Calculated properties

cubic CsO (Fm3̄m), at 1 gigapascals
functional: PBE+D3(BJ)
remark: doubtful: it includes the strain energy of another functional's geometry
enthalpy relative to the Immm structure: 516.9 meV/atom